{"compound": "O vacancy with 2 N in place of 2 O beside it near the interface of amorphous HfO2 on amorphous In3GaZn2O8", "system": "z = 0.1 Å into amorphous HfO2, with z = 0 at interface 1", "method": "r²SCAN", "remark": "one site in one model; one charge is only metastable; the glass itself may hold the carrier; the defect moves or rebonds away from this site; includes a wider rearrangement of the stack; the same calculation in HSE06 missed its lab check", "defect level (+1/0) above E_V of a-In3GaZn2O8 [eV]": -0.09}
{"compound": "an O vacancy with added H near the interface of amorphous Al2O3 on amorphous In3GaZn2O8", "system": "2.6 Å into the amorphous In3GaZn2O8 from interface 1", "method": "HISS", "remark": "one site in one model; one charge is only metastable; the glass itself may hold the carrier; the passivant doesn't stay bonded at the defect; includes a wider rearrangement of the stack; its depth differs with its charge; the same calculation in HSE06 missed its lab check", "defect level (+3/+2) above E_V of a-In3GaZn2O8 [eV]": 3.93}